DFT (r2SCAN) predicts that a Zn atom (bonded to 4 O; 3.18 Å from the defect) at an O vacancy holding one H (charge -1; as H on metal; the missing O was bonded to 1 Ga and 2 Zn; nearest metals Ga at 1.6 Å, Zn at 2.4 Å, Zn at 2.8 Å, Zn at 3.3 Å and Ga at 3.3 Å) in InGaZnO4 (amorphous, low density, 5.53 g/cm³) (remark: such values missed their lab check; a learned potential made the glass; metals trap two of the electrons, and in HSE06 such forms are almost never as stable as charge +1) has a ⁶⁷Zn NMR quadrupolar coupling parameter C_Q of -21.8 MHz and an EFG asymmetry parameter η of 0.20.